| Compound | Space group | Case | Functional | Remark | ¹⁷O nuclear quadrupole coupling e²Qq/h [MHz] | Spin density integrated over the atom's Voronoi cell [electrons] |
|---|---|---|---|---|---|---|
| monoclinic hafnium dioxide | P21/c | In_Hf–Y_Hf center, charge -1, spin 1/2, about C1 symmetry, nucleus: O with 2 Hf at 2.10 to 2.13 Å and 1 In at 2.50 Å, with the most spin | r²SCAN on HSE06 geometries | this charge is never the stable one | -12.7 | 0.714 |